Simulation summary

* Mg2 Pd3 Si1 in No. 166: BEEF-vdW N(E) within ~0.4 eV of EF 0.282 states/eV per atom
* LaRh2PdB in P4/mmm: LAK N(E) within ~0.4 eV of EF 0.208 states/eV per atom
* Ba3 Lu2 O7 in No. 139: rev-vdW-DF2 N(E) within ~0.4 eV of EF 0.939 states/eV per atom
* Pt4 S2 Se5 Te1 in No. 156, +1% biaxial strain in the (0001) plane: LDA N(E) within ~0.4 eV of EF 0.296 states/eV per atom
* O1 Sc3 Ta1 in No. 221: HSE06 N(E) within ~0.4 eV of EF 0.947 states/eV per atom, maximum zone-centre vibrational frequency of the computational cell 399.8 cm⁻¹
* C1 Ta2 Zr1 in No. 12: GGA-PBEsol N(E) within ~0.4 eV of EF 0.538 states/eV per atom
* C15 TiCr2: GGA-PBEsol N(E) within ~0.4 eV of EF 0.653 states/eV per atom
* Al4 N3 Sb1 in No. 8: MVS (remark: doubtful) N(E) within ~0.4 eV of EF 0.202 states/eV per atom
* Os1 Zr1 in No. 166: LDA N(E) within ~0.4 eV of EF 0.244 states/eV per atom
* Ce1 Ge3 Ni1 in No. 42: GGA-PBEsol N(E) within ~0.4 eV of EF 1.909 states/eV per atom, spin polarisation near the Fermi level 48.96 %, maximum zone-centre vibrational frequency of the computational cell 290.4 cm⁻¹, largest on-site spin moment 0.598 μ_B
* Mg2InHf3Ir6 in Immm: r2SCAN+SOC N(E) within ~0.4 eV of EF 0.255 states/eV per atom
* Co2 Ga3 Pt1 in No. 123: AM05 N(E) within ~0.4 eV of EF 0.437 states/eV per atom